CH3OH adsorbed on the (110) facet of Mo3Si with Si as the terminating layer by r2SCAN+rVV10//rev-vdW-DF2 (remark: the same calculation in rev-vdW-DF2 missed its lab check) -> adsorption energy (negative if bound) -0.84 eV, formation energy (against CH4(g), H2O(g) and H2(g)) 0.44 eV
the gas-phase dissociative ionization e⁻ + P(OH)2 → P(OH) + OH⁺ + 2 e⁻ by r2SCAN-D4//ωB97X-D3(BJ) (remark: not checked against measurements) -> thermochemical threshold energy at 0 K 16.97 eV
the reaction SiHBr* → SiH* + Br* on Mo/Si-terminated tetragonal MoSi2(110) by RPBE//rev-vdW-DF2 (remark: not checked against measurements) -> reaction energy (each species adsorbed separately) -0.28 eV
gaseous BiI2, name: bismuth diiodide by ωB97M-V//ωB97X-D3(BJ) -> change in the cation's energy on relaxing from the neutral's geometry -0.01 eV, change in the anion's energy on relaxing from the neutral's geometry -0.36 eV